Calculated properties

BiLaPd$_4$ (#216) by r2SCAN → bare plasma frequency ω$_{pl}$ 2.90 eV, Fermi-surface rms average of v$_F$ 2.22 ×10⁵ m/s, resistivity–mean free path product (ρλ) 15.5 ×10⁻¹⁶ Ω m², transport spin polarisation 4 %
Am2TaVO6 (P21/c) by r2SCAN+U → bare plasma frequency ω$_{pl}$ 0.57 eV, Fermi-surface rms average of v$_F$ 0.44 ×10⁵ m/s, resistivity–mean free path product (ρλ) 70.0 ×10⁻¹⁶ Ω m², lowest free-carrier plasma energy 0.53 eV, largest principal value of ω$_p$ 0.65 eV, resistivity scaling figure of merit ρλ for the best axis 57.0 ×10⁻¹⁶ Ω m²
BaIn$_2$NiPt (#129) by r2SCAN → bare plasma frequency ω$_{pl}$ 4.35 eV, Fermi-surface rms average of v$_F$ 5.44 ×10⁵ m/s, resistivity–mean free path product (ρλ) 14.4 ×10⁻¹⁶ Ω m², lowest free-carrier plasma energy 2.98 eV, largest principal value of ω$_p$ 4.90 eV, resistivity scaling figure of merit ρλ for the best axis 11.2 ×10⁻¹⁶ Ω m²
HfRu$_4$Sc$_3$ (#166) by r2SCAN → bare plasma frequency ω$_{pl}$ 6.42 eV, Fermi-surface rms average of v$_F$ 6.67 ×10⁵ m/s, resistivity–mean free path product (ρλ) 8.68 ×10⁻¹⁶ Ω m², lowest free-carrier plasma energy 6.40 eV, largest principal value of ω$_p$ 6.42 eV, resistivity scaling figure of merit ρλ for the best axis 8.65 ×10⁻¹⁶ Ω m²